DFT results

HSE06 predicts that a (110) slab of Sn₂Au₃Sb (approximately 13 Å thick, indexed in the ordered unit cell, with In on the outermost Sn sites) has a density of states within about 0.2 eV of the Fermi energy of 0.306 states/eV per atom. PBEsol gives RbCsO(112̄0) in R3m (d_slab = 6.2 Å) a surface energy per unit area of 0.26 J/m^2.